Computed values

At the HSE06 level, interstitial Ir in 4H-SiC (P63mc) (4H polytype, charge 0, spin 1/2, about C1 symmetry, nucleus: Si with 4 C at 1.77 to 1.89 Å, 1.77 Å from the atom with the most spin) (remark: the isotropic part lacks core polarization) shows a ²⁹Si isotropic hyperfine coupling constant of -21.8 MHz and an anisotropic ²⁹Si hyperfine constant b (A∥ = a + 2b) of -2.91 MHz.
According to PBEsol on HSE06 geometries, the Al-P pair (Al(Si)–P(Si)) in sinoite (N2OSi2) (charge +1, spin 1/2, about C1 symmetry, nucleus: Si with 1 O at 1.62 Å and 3 N at 1.70 to 1.76 Å, 1.76 Å from the atom with the most spin) (remark: the isotropic part lacks core polarization) has a ²⁹Si isotropic hyperfine coupling constant of 16.0 MHz and an anisotropic ²⁹Si hyperfine constant b (A∥ = a + 2b) of 0.13 MHz.